Compound; Space group; System; Functional; Hydrostatic stress σ_h (tension positive) at 0.8% average linear strain [GPa]; Hydrostatic stress σ_h (tension positive) at 2% average linear strain [GPa]; Hydrostatic stress σ_h (tension positive) at 4% average linear strain [GPa]; Hydrostatic stress σ_h (tension positive) at 6% average linear strain [GPa]; Hydrostatic stress σ_h (tension positive) at 8% average linear strain [GPa]; Hydrostatic stress σ_h (tension positive) at 10% average linear strain [GPa]
cubic ScAl3; No. 221; Cu3Au-type (L1_2) structure, isotropic hydrostatic tension; RPBE; 1.89; 4.35; 7.60; 9.94; 11.5; 12.5